## cubic K3BiS3 (space group P2_13), neutral S monovacancy
r²SCAN+rVV10 results
change of the net moment by a vacancy: 0.00 μB

## Ni3InN (space group Cmcm), (100) surface, no spin
r²SCAN results
surface energy: 0.98 J/m²

## AgCu3I4 (space group P-43m)
HSE06 results
calculated band gap: 2.54 eV

## monoclinic BeV2O6 (space group C2)
r²SCAN results
energy of formation: -2.59 eV per atom